Computed values

tetradymite-type Bi2Se2Te by r2SCAN+D3(BJ) -> lattice parameter a 4.235 angstrom, lattice constant c 29.98 angstrom; vs measured: a = 4.218, c = 29.24 Å (tetradymite type)
tetragonal SrSc2In3 (P4/mmm), lead replacing indium (PbIn) (14-fold site), 1/12 substitution by r²SCAN -> lattice parameter a 3.698 angstrom, lattice constant c 11.29 angstrom, average distance from the dopant site to its 14 nearest neighbors 3.327 angstrom, relative change in mean atomic volume 0.649 %
cinnabar-type mercury selenide by r²SCAN -> lattice parameter a 4.418 angstrom, lattice constant c 9.907 angstrom
Na3Ba3As2Bi, thin film exposing the (10-10) face, ca. 7 Å thick, in the ordered crystal's own setting by GGA-PBEsol -> lattice parameter a 4.853 angstrom, b 8.172 angstrom, mean nearest-neighbour distance 3.040 angstrom, vertical height h between the lowest and highest atoms 5.992 angstrom
rhombohedral MgIrZn2O6 (R3) by r²SCAN -> lattice parameter a 5.160 angstrom, lattice constant c 13.56 angstrom
tetragonal Nb4Pt5Sn5 (I-4) by r²SCAN -> lattice parameter a 9.829 angstrom, lattice constant c 6.247 angstrom
Zr2CoNi (P21/m) by r²SCAN -> lattice parameter a 5.218 angstrom, b 4.035 angstrom, lattice constant c 6.485 angstrom, ρ_calc 7.665 g/cm3, mean nearest-neighbour distance 2.625 angstrom, conventional unit cell angle β 107.8 deg
monoclinic SnTi3O7 (P21/m), bismuth replacing tin (BiSn), 1/4 substitution by r²SCAN -> lattice parameter a 6.550 angstrom, b 3.792 angstrom, lattice constant c 10.71 angstrom, average distance from the dopant site to its 5 nearest neighbors 2.333 angstrom, relative change in mean atomic volume -0.106 %
tetragonal YGeS (I4/mmm), bismuth replacing germanium (BiGe), 1/10 substitution by r²SCAN -> lattice parameter a 3.807 angstrom, lattice constant c 17.68 angstrom, average distance from the dopant site to its 4 nearest neighbors 2.878 angstrom, relative change in mean atomic volume 1.836 %
tetragonal Cu2InBS4 (I-4), phosphorus replacing sulfur (PS), 1/20 substitution by r²SCAN -> lattice parameter a 5.227 angstrom, lattice constant c 10.26 angstrom, avg. dopant–NN distance 1.960 angstrom, relative change in mean atomic volume 0.299 %
monoclinic Mg2ZnS3 (Cc), indium replacing zinc (InZn), 1/6 substitution by HSE -> lattice parameter a 6.843 angstrom, b 11.95 angstrom, lattice constant c 6.934 angstrom, average distance from the dopant site to its 4 nearest neighbors 2.644 angstrom, relative change in mean atomic volume 2.186 %
triclinic HfZr2S3Te3 (P1) by rVV10 -> lattice parameter a 3.811 angstrom, b 6.532 angstrom, lattice constant c 10.14 angstrom